With MACE-MPA-0 (machine-learned potential), we obtain for neutral Li_As in Li₂BaAs₂ (I4/mmm) (45-atom cell, from the pure elements) a ΔE_f of 1.55 eV.
With optB88-vdW, we obtain for neutral Hᵢ in LaIrCoO₆ (P312) (27-atom cell, from the pure elements) (remark: doubtful: it includes the strain energy of another functional's geometry) a ΔE_f of -0.72 eV.
With PBEsol, we obtain for MgGa12 (Im-3) an electronic density of states near the Fermi level (within about 0.4 eV) of 0.399 states/eV per atom.
Calculations on Zr₆N₆TeS₂ (P-31m) with LDA (remark: doubtful: the gap is so narrow that the bands may be inverted) yield a hole effective mass (harmonic mean over directions) of 0.426 m_0.
With PBEsol, we obtain for a (110) slab of Hf₃TaRh₂ (P4/mmm) (4.6 Å film) an electronic density of states near the Fermi level (within about 0.2 eV) of 0.868 states/eV per atom.
With r2SCAN, we obtain for CdSnPAs (I2₁2₁2₁) a compression modulus of 60 GPa.
With r2SCAN, we obtain for neutral V_Sr in Sr₂PtH₄ (I4/mmm) (35-atom cell) a calculated largest gap near E_F of 1.252 eV and a calculated energy of the lowest unoccupied state relative to the highest occupied state of 1.252 eV.
With MACE-MPA-0 (machine-learned potential), we obtain for Fe₂CoNi (R3m) (remark: doubtful: the cell is unstable against strain in DFT) a compression modulus of 152 GPa.